DFT results

WC predicts that SrAg₆Si₂ in P4/mmm (using the CaAg₆Si₂ cell parameters) has a mean density of states in a window of roughly ±0.2 eV centred on EF of 0.299 states/eV per atom.
r2SCAN predicts that Lu3InC in Pm-3m (+0.8% biaxial strain in the (110) plane) has a mean density of states in a window of roughly ±0.2 eV centred on EF of 0.096 states/eV per atom, an E(ε) − E(0) of 1.563 meV atom⁻¹ and a mean in-plane stress σ∥ (positive = tensile) of 1.796 GPa.
HSE06 gives TiTa₂C in Cmmm (using the ZrTa₂C cell parameters) a mean density of states in a window of roughly ±0.2 eV centred on EF of 0.447 states/eV per atom and an average vF of 4.681 10⁵ m/s.
PBEsol+SOC gives Sc₄BiSe₃ in Pmmm (under uniaxial strain of +2.4% in the [010] direction, other dimensions fixed) a mean density of states in a window of roughly ±0.2 eV centred on EF of 0.604 states/eV per atom.
HSE06 predicts that Cu₈Al in I4/mmm has a mean density of states in a window of roughly ±0.2 eV centred on EF of 0.250 states/eV per atom, a modulus of rigidity (Hill average) of 52.17 GPa, a VRH-averaged elastic modulus E of 137.8 GPa, a C11 of 220.8 GPa, a C12 of 58.06 GPa and a C13 of 106.4 GPa.
r2SCAN predicts that Si₅C₂Ge₃ in R3m (applied [112̄0]–[11̄00] shear of +6.75%) has a mean density of states in a window of roughly ±0.2 eV centred on EF of 0.128 states/eV per atom, an E(ε) − E(0) of 13.16 meV atom⁻¹ and a shear stress σs of 3.799 GPa.
PBEsol predicts that Ru₃Cu₄Co in Amm2 (remark: doubtful: it relaxed to a cell whose proportions differ from the given one's by over 8%) has a mean density of states in a window of roughly ±0.2 eV centred on EF of 1.022 states/eV per atom.
PBEsol predicts that VNi₇ in P6̄m2 has a mean density of states in a window of roughly ±0.2 eV centred on EF of 1.568 states/eV per atom, a modulus of rigidity (Hill average) of 92.02 GPa, a VRH-averaged elastic modulus E of 244.6 GPa, a C11 of 378.4 GPa, a C12 of 183.5 GPa and a C13 of 148.6 GPa.
LAK predicts that V3Cr3Ge2 in Pmm2 (+4.5% shear strain between [010] and [001]) has a mean density of states in a window of roughly ±0.2 eV centred on EF of 0.453 states/eV per atom.
r2SCAN predicts that Ti₃Mo₅ in Im3̄m has a mean density of states in a window of roughly ±0.2 eV centred on EF of 1.300 states/eV per atom, a modulus of rigidity (Hill average) of 16.13 GPa, a VRH-averaged elastic modulus E of 47.14 GPa, a C11 of 273.5 GPa, a C12 of 168.6 GPa and a C44 of 5.21 GPa.
MS0 predicts that Ti₅Mo in P3̄m1 (using the V₅Mo cell parameters) has a mean density of states in a window of roughly ±0.2 eV centred on EF of 1.222 states/eV per atom.
r2SCAN gives Pt₃Ni in P4/mmm ([001] axis strained uniaxially by +1.6%) a mean density of states in a window of roughly ±0.2 eV centred on EF of 0.816 states/eV per atom, an average vF of 4.921 10⁵ m/s, a spin polarisation of the electronic states near the Fermi level of -30.94 %, a maximum site-projected spin moment of 1.070 μ_B, an E(ε) − E(0) of 2.177 meV atom⁻¹ and a uniaxial stress (tension positive) of 3.048 GPa.